First-principles data

formula & system & theory & remark & solution energy (taking up rock-salt BaO and giving off monoclinic HfO2) [eV per Ba] & vacuum-level offset of the doped film minus that of the undoped film (dopant-side face relative to the opposite face) [eV] \\
\hline
a free-standing (-111) film of 6 cation layers cut from monoclinic (P21/c) HfO2 & bare, doped with 1 Ba for Hf and 1 O vacancy per 44 Å² cell, dopants in the second cation layer & r2SCAN+rVV10 & not checked against measurements & 1.746 & -0.62 \\